Relaxed structures from a DFT study of one CO molecule on free-standing monolayer 1H-MoS2 with a hole of one ring (three Mo and three S columns)

They can include metastable forms, forms that only their symmetry keeps from distorting, and reference structures, such as a clean host or a free molecule. Many lattices were held, and may come from another functional. Learned potentials proposed many of the starting structures, and made any amorphous part.

A sheet (1 C, 24 Mo, 1 O and 48 S atoms), relaxed in r2SCAN+rVV10:
74
Lattice="14.2902 8.2505 0 -14.2902 8.2505 0 0 0 17" pbc="T T F"
S 0.001 3.451 6.008
S -3.154 3.595 5.965
S 3.152 3.596 5.962
S -7.987 6.428 5.97
S -4.769 6.4 5.962
S -1.584 6.355 5.971
S 1.582 6.362 5.966
S 4.767 6.404 5.959
S 7.986 6.432 5.969
S -9.592 9.168 5.965
S -6.356 9.164 5.959
S -3.17 9.155 5.96
S -0.001 9.151 5.967
S 3.167 9.161 5.961
S 6.353 9.169 5.961
S 9.591 9.171 5.967
S -7.931 11.913 5.967
S -4.723 11.938 5.969
S 4.718 11.944 5.974
S 7.93 11.913 5.972
S -1.549 11.957 5.96
S 1.546 11.961 5.96
S -2.994 14.763 6.009
S 2.993 14.768 6.007
Mo -1.554 4.474 7.519
Mo 1.55 4.483 7.514
Mo -4.751 4.567 7.52
Mo 4.75 4.569 7.515
Mo -9.63 7.339 7.518
Mo -6.366 7.328 7.518
Mo -3.173 7.311 7.517
Mo 0 7.299 7.516
Mo 3.171 7.314 7.515
Mo 6.363 7.33 7.517
Mo 9.628 7.343 7.518
Mo -11.127 10.069 7.516
Mo -7.951 10.067 7.517
Mo -4.756 10.083 7.516
Mo -1.59 10.089 7.516
Mo 1.586 10.094 7.517
Mo 4.752 10.088 7.518
Mo 7.948 10.068 7.52
Mo 11.122 10.076 7.524
Mo -6.328 12.841 7.516
Mo -0.001 12.826 7.519
Mo 6.326 12.842 7.52
Mo -3.108 12.9 7.515
Mo 3.099 12.908 7.519
S 0.007 3.459 9.029
S -3.004 14.754 9.03
S 2.994 14.768 9.03
S -3.154 3.599 9.078
S 3.151 3.597 9.068
S -7.987 6.43 9.067
S -4.769 6.402 9.075
S -1.582 6.357 9.064
S 1.581 6.361 9.063
S 4.767 6.403 9.072
S 7.985 6.43 9.065
S -9.593 9.169 9.07
S -6.355 9.166 9.075
S -3.169 9.156 9.073
S -0.001 9.15 9.066
S 3.166 9.159 9.072
S 6.351 9.167 9.075
S 9.588 9.169 9.074
S -7.932 11.914 9.066
S -4.723 11.938 9.063
S 4.717 11.943 9.064
S 7.929 11.913 9.07
S -1.551 11.955 9.073
S 1.545 11.959 9.076
O -1.336 0.842 10.872
C 13.493 8.106 11.041

A sheet (1 C, 24 Mo, 1 O and 48 S atoms, net moment 2 μB), relaxed in r2SCAN+rVV10:
74
Lattice="14.2902 8.2505 0 -14.2902 8.2505 0 0 0 17" pbc="T T F"
S -3.145 3.625 6.93
S 3.155 3.6 6.947
S -7.979 6.434 6.949
S -4.766 6.415 6.94
S 1.59 6.392 6.948
S 4.768 6.409 6.942
S -9.584 9.171 6.943
S -6.355 9.17 6.941
S -3.165 9.168 6.942
S 0.002 9.165 6.946
S 3.171 9.17 6.941
S 6.352 9.171 6.94
S 9.578 9.161 6.931
S -7.936 11.917 6.946
S -4.739 11.929 6.949
S 4.727 11.945 6.95
S -1.539 11.97 6.947
S 1.557 11.965 6.942
S 0.024 3.54 6.974
S -6.357 3.671 6.952
S -1.58 6.378 6.955
S 7.976 6.43 6.955
S -11.277 6.513 6.982
S -3.055 14.712 6.975
O 13.877 8.481 8.443
Mo -3.199 1.847 8.5
Mo -1.541 4.497 8.499
Mo 1.556 4.517 8.498
Mo -7.961 4.597 8.498
Mo -4.754 4.583 8.5
Mo 4.75 4.572 8.499
Mo -9.62 7.344 8.497
Mo -6.362 7.338 8.499
Mo -3.173 7.327 8.499
Mo 0.005 7.322 8.499
Mo 3.177 7.328 8.499
Mo 6.358 7.336 8.5
Mo 9.624 7.336 8.499
C 12.878 9.063 8.465
Mo -11.115 10.071 8.497
Mo -7.95 10.075 8.498
Mo -4.757 10.086 8.499
Mo -1.585 10.103 8.499
Mo 1.59 10.099 8.498
Mo 4.755 10.092 8.499
Mo 7.944 10.076 8.5
Mo -6.338 12.837 8.499
Mo 0.013 12.84 8.498
Mo -3.132 12.896 8.499
Mo 3.116 12.911 8.497
S 0.024 3.533 10.018
S 3.154 3.599 10.049
S -6.358 3.671 10.046
S -7.98 6.435 10.047
S -1.58 6.377 10.043
S 1.59 6.39 10.05
S 7.976 6.43 10.044
S -11.281 6.515 10.01
S -4.738 11.93 10.05
S 4.726 11.946 10.046
S -1.538 11.971 10.05
S -3.05 14.715 10.019
S -3.145 3.626 10.069
S -4.766 6.415 10.058
S 4.768 6.408 10.056
S -9.584 9.17 10.052
S -6.356 9.17 10.056
S -3.165 9.168 10.056
S 0.003 9.166 10.051
S 3.171 9.17 10.056
S 6.351 9.172 10.059
S 9.577 9.161 10.07
S -7.936 11.916 10.051
S 1.557 11.966 10.053
